Calculated properties

compound & symmetry & system & functional & remark & result \\
\hline
monoclinic hafnium oxide & - & hydrogen interstitial complexed with niobium on the hafnium site, net spin 1 μB at charge -1 and 2 μB at charge -2, in a metastable form at charge -1 & DD-r2SCAN & the pair isn't bound at some charges & (-/2-) charge transition level above the VBM 5.09 eV; (-/2-) charge transition level below the CBM 1.49 eV \\
4H-silicon carbide & P6$_3$mc, #186 & magnesium on the silicon site complexed with boron on the carbon site, on the hexagonal site of C and the hexagonal site of Si, net spin 0 μB at charge +3 and 1 μB at charge +2, in a metastable form at charge +2 & DD-r2SCAN & it has rearranged away from the named sites; the same atoms are lower as another defect; one charge is never the lowest (negative U) & (3+/2+) charge transition level above the VBM 0.22 eV; (3+/2+) charge transition level below the CBM 3.28 eV \\